Simulation summary

When Sn2Bi2Te3Se3 (Pm) (1:1 superlattice) is calculated with r2SCAN+rVV10, the avg. distance from Te to its 6 NNs is 3.267 Å and the avg. distance from Se to its 6 NNs is 3.245 Å.